Calculated properties

Crystal & Space group & Method & Remark & Mixing energy relative to Cs2NaAsBr6 and Cs2NaAsCl6 in the Fm-3m structure [meV/atom] \\
\hline
Cs2NaAsBr2Cl4 & I4/mmm & LDA & doubtful: the cell and its end members may not have kept one structure & 5.974 \\